compound & space group & case & functional & remark & ΔEf [eV] \\
\hline
In6N4PAs & P3m1 & neutral In vacancy (V(In)) (site 3 of 6), 36-atom supercell, referenced to the pure elements & PET-OMat-S+D3(BJ) (machine-learned potential) & - & 0.32 \\
CsRbTe & P4/nmm & neutral Rb vacancy, 24-atom cell, from the pure elements & HSE & doubtful: it includes the strain energy of another functional's geometry & 2.93 \\
ordered In0.75Al0.25N & Pc & neutral N vacancy (V(N)) (site 3 of 4), 32-atom supercell, referenced to the pure elements & PET-MAD-S 1.6 (machine-learned potential) & - & 1.85 \\
HBiSe2O6 & - & neutral Se vacancy (V(Se)) (site 1 of 2) in a sheet, 30-atom supercell, referenced to the pure elements & HSE & - & 3.44 \\
LaY14Zr & P4/mmm & neutral native Zr interstitial (Zr(i)), 32-atom supercell, referenced to the pure elements & r2SCAN+SOC & doubtful: it includes the strain energy of another functional's geometry & 1.72 \\
Ba2InTe4 & P21/m & neutral Te-on-In antisite (Te(In)), 28-atom supercell, referenced to the pure elements & SevenNet-l3i5 (machine-learned potential) & - & 1.22 \\
β-quicksilver & I4/mmm & neutral C in an interstitial position (C(i)), 32-atom supercell, referenced to the pure elements & GGA-PBEsol & - & 4.12 \\
Sc2GeSe & R-3m & neutral Ge vacancy (V(Ge)), 28-atom supercell, referenced to the pure elements & PET-MAD-S 1.6 (machine-learned potential) & - & 2.12 \\